TiSe (P63/mmc), +1% uniaxial strain along [0001], other dimensions held by LDA (VWN) -> density of states within about 0.2 eV of the Fermi energy 0.560 states/eV per atom, mean Fermi speed 2.467 10⁵ m/s
Al3 Cu1 Pd2 Zr3 (No. 189) by LAK -> density of states within about 0.2 eV of the Fermi energy 0.450 states/eV per atom
Ge1 Ir3 Pd3 Si2 (No. 174) by LDA -> density of states within about 0.2 eV of the Fermi energy 0.669 states/eV per atom
Ga1 Li1 Ni1 Sr1 (No. 160) by M11-L -> density of states within about 0.2 eV of the Fermi energy 0.718 states/eV per atom, mean Fermi speed 3.476 10⁵ m/s
Ni1 Si1 Zr4 (No. 97) by r2SCAN+rVV10 -> density of states within about 0.2 eV of the Fermi energy 1.049 states/eV per atom
Heusler MnRh2Al by r2SCAN -> density of states within about 0.2 eV of the Fermi energy 0.588 states/eV per atom, mean Fermi speed 3.131 10⁵ m/s, spin polarization ratio near the Fermi energy 61.57 %, maximum site-projected spin moment 3.836 Bohr magnetons
Co2 Cu2 In2 Ti1 Zr1 (No. 115), -0.8% equibiaxial strain in (110) by HSE06 -> density of states within about 0.2 eV of the Fermi energy 0.704 states/eV per atom, energy difference ΔE with respect to the unstrained lattice 0.719 meV atom⁻¹, mean in-plane stress σ_∥ (positive = tensile) -0.956 GPa
Mo1 Zr4 (No. 12) by r2SCAN -> density of states within about 0.2 eV of the Fermi energy 1.029 states/eV per atom, Drude plasma energy ħω_p averaged over directions 3.843 eV, direction-averaged resistivity scaling figure of merit (ρ_0λ) 12.90 10⁻¹⁶ Ω m²
K2NaCaF6 (Fm-3m), at 6 GPa by PBEsol -> density of states within about 0.2 eV of the Fermi energy 1.789 states/eV per atom
Mo1 Nb2 Ti1 (No. 35), cell parameters taken from Nb2WMo by SCAN -> density of states within about 0.2 eV of the Fermi energy 1.256 states/eV per atom, mean Fermi speed 3.546 10⁵ m/s
Ga5 Hf1 Ti2 (No. 107) by PBEsol -> density of states within about 0.2 eV of the Fermi energy 0.544 states/eV per atom
Ag1 In1 Y2 (No. 123) by HSE06 -> density of states within about 0.2 eV of the Fermi energy 0.446 states/eV per atom, mean Fermi speed 5.257 10⁵ m/s, G_VRH 34.52 GPa, Hill-averaged Young's modulus 87.94 GPa, C11 95.89 GPa, C12 42.74 GPa
In1 Ir1 Pd1 Sc1 (No. 119) by LDA -> density of states within about 0.2 eV of the Fermi energy 0.368 states/eV per atom, mean Fermi speed 5.890 10⁵ m/s
HgCuSTe (R3m) by AM05 -> density of states within about 0.2 eV of the Fermi energy 0.613 states/eV per atom
Ag1 Au1 Ca1 La1 (No. 216) by r2SCAN+SOC -> density of states within about 0.2 eV of the Fermi energy 0.691 states/eV per atom, mean Fermi speed 4.429 10⁵ m/s
C2 S1 Se1 V4 (No. 187) by r2SCAN+SOC -> density of states within about 0.2 eV of the Fermi energy 0.630 states/eV per atom
Ca1 Ir1 La2 (No. 160) by HSE06 -> density of states within about 0.2 eV of the Fermi energy 0.824 states/eV per atom, mean Fermi speed 3.586 10⁵ m/s, G_VRH 10.93 GPa, Hill-averaged Young's modulus 28.70 GPa, C11 55.53 GPa, C12 24.36 GPa
Co2 Cu1 Ti3 (No. 123), (001) biaxial strain, ε_∥ = +3%, ε_⊥ = 0 by rMS-RPBEl -> density of states within about 0.2 eV of the Fermi energy 0.669 states/eV per atom, spin polarization ratio near the Fermi energy 31.35 %, maximum site-projected spin moment 1.453 Bohr magnetons
Mg2 Rh1 (No. 164) by LDA -> density of states within about 0.2 eV of the Fermi energy 0.452 states/eV per atom
Ge1 Pt1 Ru3 Si3 (No. 99) by r2SCAN+SOC -> density of states within about 0.2 eV of the Fermi energy 0.374 states/eV per atom
Al2PSb (R-3m) by HSE06 -> density of states within about 0.2 eV of the Fermi energy 0.300 states/eV per atom
Au1 C1 Cu1 Sc2 (No. 123), external pressure of 4 GPa by MS-PBEl -> density of states within about 0.2 eV of the Fermi energy 0.491 states/eV per atom
Se3 Ta1 Te1 W1 (No. 156) by TASK -> density of states within about 0.2 eV of the Fermi energy 0.437 states/eV per atom
As2 W1 (No. 181), cell parameters taken from TaAs2 by HSE06 (remark: doubtful) -> density of states within about 0.2 eV of the Fermi energy 0.500 states/eV per atom
Ga3 Pd1 Sc2 (No. 156) by PBEsol -> density of states within about 0.2 eV of the Fermi energy 0.643 states/eV per atom, G_VRH 39.62 GPa, Hill-averaged Young's modulus 103.5 GPa, C11 174.2 GPa, C12 88.43 GPa, C13 74.67 GPa
Ir1 S2 (No. 136) by PBEsol -> density of states within about 0.2 eV of the Fermi energy 0.918 states/eV per atom
Ag2 Ru1 W1 (No. 40) by AM05 -> density of states within about 0.2 eV of the Fermi energy 0.528 states/eV per atom
MoP2 (Cmc21) by r2SCAN -> density of states within about 0.2 eV of the Fermi energy 0.161 states/eV per atom, Drude plasma energy ħω_p averaged over directions 2.116 eV, direction-averaged resistivity scaling figure of merit (ρ_0λ) 47.21 10⁻¹⁶ Ω m²
Ge1 Zn5 (No. 12), cell parameters taken from Pd5Ge by PBEsol -> density of states within about 0.2 eV of the Fermi energy 0.315 states/eV per atom
C1 Ge3 Pb1 Si3 (No. 160) by r2SCAN+SOC -> density of states within about 0.2 eV of the Fermi energy 0.034 states/eV per atom
AgTaW2Mo4 (P4/mmm) by PBEsol -> density of states within about 0.2 eV of the Fermi energy 0.697 states/eV per atom, G_VRH 94.92 GPa, Hill-averaged Young's modulus 253.7 GPa, C11 406.0 GPa, C12 171.0 GPa, C13 205.1 GPa
Nb1 Pt2 Zn1 (No. 123) by PBEsol -> density of states within about 0.2 eV of the Fermi energy 0.371 states/eV per atom